## CH3 on the Co/Si-terminated (100) surface of CoSi at an initial CO coverage of 3.4 nm⁻², surface cell area 1.17 nm²
RPBE//rev-vdW-DF2 results
remark: the same calculation in rev-vdW-DF2 missed its lab check on clean surfaces
ΔE_ads (negative for stable adsorption): -1.90 eV
ΔE_ads relative to the clean surface (positive = weaker adsorption): -0.12 eV